Simulation summary

According to transition-state theory on r2SCAN+rVV10, the reaction Si-O + NH3 → Si-NH2 + H-O of one molecule with one Si-O bond in Y2Si2O7 in non-crystalline form (for cleavage of one typical Si–O bond of length 1.64 Å, Si center bound to 4 O, departing O bound to 2 Si and 1 Y, angles at O of 101° and 121° to the bond) (remark: not checked against measurements; a learned potential made the glass; other bonds change too; may be several orders of magnitude too high; the search is unsure in glasses with a metal; the highest of 2 saddles; rough, as the saddle's unstable mode wasn't resolved; includes a lasting rearrangement of the glass; no tunnelling or back reaction) has a log10 of the reaction rate per bond in s⁻¹ at 25 °C, in equilibrium with the gas at 1 bar of -37.5.
According to binary-encounter-Bethe (BEB) theory on G0W0 levels//ωB97X-D3(BJ), gaseous Ni(OH)(Me-amd) (name: (N,N'-dimethylacetamidinato)(hydroxo)nickel) (remark: not checked against measurements) has an electron-impact ionization rate constant (Maxwellian EEDF, Te = 2 eV) of 6.3e-16 m³/s, an electron-impact ionization rate constant (Maxwellian EEDF, Te = 3 eV) of 4.4e-15 m³/s, an electron-impact ionization rate constant (Maxwellian EEDF, Te = 5 eV) of 2.6e-14 m³/s and an electron-impact ionization rate constant (Maxwellian EEDF, Te = 10 eV) of 1.3e-13 m³/s.
At the r2SCAN+rVV10 level, the band of the torsion of OH bonded to Si (the 3rd highest in wavenumber of 3 such; one mode per cell) at the reacting site after the step O-Mo(NMe2)3* → O-MoH(NMe2)2* + MeN=CH2 (earlier: Mo(NMe2)4 binds at O-H and loses NMe2 as HNMe2) on α-cristobalite SiO2(101) surface with 4.9 single silanol groups per nm² (lateral cell size 1.6 nm²) (remark: such values missed their lab check in r2SCAN+rVV10; the product may have lower forms) shows a wave number (harmonic) of 500 cm-1 and an ω_harm (D in place of H) of 360 cm-1.
According to r2SCAN+rVV10, the reaction Si-H* + InMe3 → Si-InMe2* + CH4 (ligand exchange on a hydrogen-ended surface) on silicon (110) surface with one Si–H bond per top-layer atom (periodic cell with a 1.25 nm² cross section) (remark: not checked against measurements) has a forward barrier from the adsorbed state of 1.21 eV, a transition-state energy relative to the separated reactants of 0.76 eV, a reverse activation energy relative to the adsorbed products of 2.09 eV and an overall activation energy (maximum energy increase from any state to any later state, including desorption) of 1.21 eV.
According to DLPNO-CCSD(T)/CBS//B3LYP-D4 plus ωB97M-V/SMD solvation, the aqueous reaction of water with the SiGe model cluster SiH2(GeH3)-GeH3 that breaks the Si–Ge bond (microsolvated with 1 extra H2O, in neat H2O, adduct-free direct route) (remark: this method missed its lab check; the change with temperature is unreliable; ωB97M-V's barriers for Ge and SiGe are far above those from measured etch rates) has a log10 k (Eyring, per bond, k in s⁻¹, 80 °C, pure water) of -11.0 and a log10 k (Eyring, per bond, k in s⁻¹, 160 °C, pure water) of -7.8.
According to r2SCAN with semicore states, the 18 Ga atoms in a-InGaZnO (In:Ga:Zn = 2:1:1) (quenched structure 8, no defects) (remark: such values missed their lab check; a learned potential made the glass) has an average absolute nuclear quadrupole coupling constant C_Q of ⁷¹Ga across all sites of 19.1 MHz, an average absolute ⁷¹Ga NQCC (C_Q) across the 11 sites bonded to 4 O atoms of 20.0 MHz and an average absolute ⁷¹Ga NQCC (C_Q) across the 7 sites bonded to 5 O atoms of 17.6 MHz.
At the r2SCAN on r2SCAN+rVV10 geometries level, an N atom (in C4H13N2Si; bonded to 2 C and Si) of the adsorbed product of the step O-H* + SiH(NMe2)3 → O-SiH(NMe2)2* + HNMe2 on OH-terminated m-ZrO2(-111) (4.5 bridging OH nm⁻²) (surface coverage 0.75 nm⁻²) (remark: the product may have lower forms) shows a ground-state Bader charge of N of -1.55 e, a Bader charge of N with the core hole (hole charge included) of -1.33 e and an adsorbate Bader electron gain in the core-hole state (overstates charge transfer) of 0.13.
According to PBEsol on r2SCAN geometries, Pd diffusing by the vacancy mechanism in dinickel silicide (Ni2Si) (space group Pnma, orthorhombic) (Ni sublattice, paired with V_Ni, lattice parameters b < a < c) (remark: not checked against measurements) has a vacancy–solute binding energy, positive for attraction of 0.11 eV.
According to r2SCAN, a freestanding 4.94-nm-thick (110)-oriented thin film of wolfram (W) (space group Im-3m, cubic) (conduction along [1-1-1] at 300 K, 22 atomic planes thick) (remark: not checked against measurements) has a conductance per unit width in the ballistic limit (Fermi energy shifted by -0.2 eV) of 52.6 G₀/nm, a conductance per unit width in the ballistic limit (Fermi energy shifted by -0.1 eV) of 53.4 G₀/nm, a conductance per unit width in the ballistic limit (Fermi energy shifted by +0.1 eV) of 60.0 G₀/nm and a conductance per unit width in the ballistic limit (Fermi energy shifted by +0.2 eV) of 65.7 G₀/nm.
According to r2SCAN, Cl_i migration in iridium(IV) oxide (IrO2) (space group P42/mnm, tetragonal) (Cl on the O site with that atom kicked out in the ground state, at the highest saddle point for 3D diffusion, where Cl has 3 Ir and 6 O neighbors and host O is off-lattice) has a partial charge on chlorine from Bader analysis of -0.25 e and a volume of the Cl atom's Bader basin of 14.1 Å^3.
According to RPBE on rescaled r2SCAN geometries, a free-standing 0.43 nm diameter [0001] nanowire of Cu2Al3 (space group P-3m1) (5 atoms per repeat, as Al3Cu2) (remark: not checked against measurements) has an excess energy with respect to bulk at 0 K of 1.014 eV/atom and an effective surface energy γ_eff at 0 K (excess energy per nominal area) of 1.16 J/m².
According to r2SCAN+rVV10, NaCl-type AlN with Sb substituting 8.33% of the cations (no applied stress, one SQS realization with cell contents Al44Sb4N48) has a mean qB(Al) of 2.53 e, a mean qB(Sb) of 1.67 e and a mean qB(N) of -2.46 e.
According to r2SCAN+rVV10, the etch step CH3Cl(g) → CH3 (on 1 Al and 2 Ru) + Cl (on 2 Ru) (CH3Cl breaking its C-Cl bond) on bare RuAl(110) (1.00 nm² cell) (remark: its electronic state is in doubt; r2SCAN+rVV10's magnetism here may be an artefact) has a zero-point vibrational energy correction to the reaction energy, separated reactants to product of -0.08 eV.
At the r2SCAN level, a Zn atom (bonded to 4 O; 3.16 Å from the defect) at an O vacancy with one H 3.0 Å away (charge -1; as H on metal; the missing O was bonded to 1 In and 3 Zn; the metals nearest to the vacant site are Zn at 1.4 Å, Zn at 1.5 Å, In at 2.1 Å, Zn at 2.5 Å and Zn at 3.2 Å) in amorphous InZnO_x (In/Zn = 1/3) (remark: not checked against measurements; a learned potential made the glass; it may ionize in a larger cell; metals trap two of the electrons, and in HSE06 such forms are almost never as stable as charge +1; without the cell's charged background, about 0.2 eV higher per unit of positive charge; with the core hole its sign may differ) shows a Zn 1s XPS binding energy shift (initial-state approximation) referenced to the mean of all Zn sites in the defect-free film of -0.14 eV and an initial-state Zn 1s core-level binding energy shift relative to the same atom in the defect-free structure of -0.53 eV.
According to r2SCAN+rVV10, wurtzite Al0.75Sc0.25N with Mg on 2.08% of the cation sites and Si on 2.08% of the cation sites (stress-free, one quasi-random Al34Sc12SiMgN48 cell, uniform polarization reversal through the layered hexagonal structure) has a transition-state cell volume normalized per cation site of 21.41 Å^3, a transition-state c/a ratio of 1.294 and a theoretical bandgap energy (at the transition state) of 2.37 eV.
At the PBE0-D3(BJ)/SMD//B3LYP-D4 level, the aqueous cleavage of the Si-O bond of Si(GeH3)3-OH (a cluster model of SiGe) by acid hydrolysis with H3O⁺ (3 further explicit waters, etchant at 1 mol/L, associative path) (remark: this method missed its lab check; the change with temperature is unreliable; probably too high, as the hydronium must stay beside the bond) shows a decadic logarithm of the Eyring–Polanyi rate per bond in s⁻¹ at 80 °C with etchant at 1 mol dm⁻³ of 1.4 and a decadic logarithm of the Eyring–Polanyi rate per bond in s⁻¹ at 160 °C with etchant at 1 mol dm⁻³ of 1.9.
At the LAK on r2SCAN geometries level, an O atom (bonded to 2 Ga and 1 Zn at 1.85 to 1.92 Å) in amorphous GaZnO_x (Ga/Zn = 5/1) (quenched structure 4, no defects) (remark: such values missed their lab check; a learned potential made the glass) shows a nuclear quadrupole coupling constant C_Q of ¹⁷O of 4.24 MHz.
According to B3LYP-D4/C-PCM, the intermediate in the aqueous cleavage of the Ge-O bond of Ge(OH)3-OSiH3 (a cluster model of SiGe's oxide) by F⁻ (no further explicit waters, etchant at 1 mol/L, associative path; at this point: adduct) has a Ge–O distance to the leaving group of 1.852 Å, a new-bond length d(Ge–F) of 1.912 Å and an angle θ between the newly formed bond and the bond to the leaving group (LG) of 179 °.
According to r2SCAN, a 3C-SiC crystal (F-43m) with 1.5×10²¹ vanadium atoms per cubic centimeter incorporated on 3.12% of its silicon sites (regular array of uncharged dopant atoms, r2SCAN-optimized cell of the undoped host, site point group -42m, spin-orbit effects omitted) (remark: not checked against measurements; another form is close in energy, and other methods may prefer it) has a M_tot per dopant of 1 μ_B, a local magnetization on V of 0.96 μ_B and a moment carried by the atoms neighbouring vanadium of -0.08 μ_B.
At the HISS level, V on Si's site with added H near the interface of nitrided SiO2 on the polar faces of 4H-SiC (3.1 Å into the 4H-SiC from interface 1 (4H-SiC Si face (0001), SiO2 nitrided)) (remark: one site in one model; not checked against measurements) shows an energy of the passivation reaction with atoms taken from or returned to H2 molecules, for a Fermi level in the middle of the 4H-SiC band gap (negative when exothermic) of 0.52 eV.
At the r2SCAN+rVV10 level, the band of the Si-O stretch of O bonded to Ga and Si (one mode per cell) at the reacting site before the step O-H* + O-SiH2(NEt2)* → (O)2SiH2* + HNEt2 (earlier: SiH2(NEt2)2 binds at O-H and loses NEt2 as HNEt2) on amorphous InGaZnO4 surface carrying 6.9 × 10¹⁴ OH/cm² (lateral cell size 1.2 nm²) (remark: not checked against measurements; one small patch, and a learned potential made the glass) shows a per-cell infrared absorption intensity for light polarized normal to the surface of 16 km/mol.
According to r2SCAN, the 102 O atoms in a-InGaZnO (In:Ga:Zn = 2:3:1) (quenched structure 8, no defects) (remark: not checked against measurements; a learned potential made the glass) has an average initial-state chemical shift in O 1s binding energy for the 4 atoms coordinated to 3 In and 1 Ga, with respect to the mean over all oxygen atoms of 0.25 eV, an average initial-state chemical shift in O 1s binding energy for the 18 atoms coordinated to 1 In and 2 Ga, with respect to the mean over all oxygen atoms of -0.06 eV, a mean O 1s core-level binding-energy shift for the 8 sites with 1 In, 2 Ga and 1 Zn nearest neighbors (initial state, relative to the mean of all O sites) of 0.02 eV, an average initial-state chemical shift in O 1s binding energy for the 3 atoms coordinated to 1 In and 3 Ga, with respect to the mean over all oxygen atoms of 0.29 eV and a mean O 1s core-level binding-energy shift for the 11 sites with 1 In, 1 Ga and 1 Zn nearest neighbors (initial state, relative to the mean of all O sites) of -0.14 eV.
According to ωB97M-V//ωB97X-D3(BJ), the gas-phase ligand exchange Ti(CH3)2Cp2 + Si2H6 → TiH(CH3)Cp2 + CH3SiH2SiH3 (remark: not checked against measurements) has an activation enthalpy at 298 K relative to the separated reactants on the singlet surface of 127.7 kJ/mol.
According to detailed balance with unit sticking on RPBE//rev-vdW-DF2, CH3C(CH2)NH2* on Al-terminated NiAl(100) (remark: the same calculation in rev-vdW-DF2 missed its lab check on binding energies) has a log10 of the thermal desorption rate constant k_des in s⁻¹ at 200 °C of 2.4, a log10 of the thermal desorption rate constant k_des in s⁻¹ at 300 °C of 5.2 and a log10 of the thermal desorption rate constant k_des in s⁻¹ at 400 °C of 7.2.
At the r2SCAN level, Sn at the Ir Σ3 (112)[1-10] symmetric tilt GB (fcc) (replacing Ir at the most compressed boundary site, coverage of one solute atom per 0.72 nm²) (remark: this method missed its lab check) shows an energy of the segregated solute minus that of the solute on a substitutional site in bulk Ir of 0.21 eV.
According to r2SCAN-D4/SMD//B3LYP-D4 with no outer waters, the aqueous conversion of [WCl(OH)3(H2O)2] (distorted octahedral, triplet) to [WCl(OH)3(H2O)] (trigonal bipyramidal, triplet) (balanced by liquid water) (remark: not checked against measurements) has a Gibbs energy change under standard-state conditions at 25 °C of 11.4 kJ/mol.
According to optB88-vdW//rev-vdW-DF2, the elementary step CHNH2* → CNH2* + H* on the Al/Cu-terminated θ-CuAl2(101) surface (remark: the same calculation in rev-vdW-DF2 missed its lab check) has a forward barrier Ea,fwd, referenced to the adsorbed reactant of 1.19 eV.
At the r2SCAN+rVV10 level, H2 (one molecule) on pristine free-standing single-layer 1H-MoTe2 (remark: r2SCAN+rVV10 missed its lab check on the few such cases measured) shows an Ead at the equilibrium physisorption distance (negative means bound) of -0.029 eV.
At the ωB97X-D3(BJ) level, the saddle point for the gas-phase SiH2I2 + HBr → SiHBrI2 + H2 protonolysis reaction (S = 0 pathway) shows a breaking Si–H bond length of 1.68 Å, a Mayer bond order of the breaking Si–H bond of 0.43, a breaking H–Br bond length of 1.86 Å, a Mayer bond order of the breaking H–Br bond of 0.26, a bond-forming Si···Br distance of 2.62 Å and a MBO of the forming Si–Br bond of 0.65.
At the rev-vdW-DF2 level, ZrCpCl2 adsorbed on Al-terminated D023-ZrAl3(110) shows a net charge of the adsorbed species by Bader analysis of -0.55 e, a work function change upon adsorption at one adsorbate per 1.47 nm² of -0.14 eV and an ω_max of the adsorbate (harmonic) of 3162 cm-1.
At the rev-vdW-DF2 level, HCOOH* → HCOO* + H* on acac-precovered Ru(0001) (2.5 acac/nm²) (1.59 nm² cell, acac: acetylacetonate) (remark: not checked against measurements) shows a reaction energy with each species adsorbed separately of -1.28 eV.
At the HISS level, Ga on Al's site near the interface of Al2O3 on Al0.25Ga0.75N(0001) (1.2 Å into the amorphous Al2O3 from interface 2, the N face, (000-1), of Al0.25Ga0.75N against Al2O3, at a site bonded to 1 N + 4 O, Fermi level at the VBM of Al0.25Ga0.75N, against α-Ga and fcc Al) (remark: one site in one model; a hybrid's energy for a metal is a doubtful reference; not checked against measurements) shows a formation energy of the +1 charge state of 1.97 eV and a formation energy of the 0 charge state of 2.78 eV.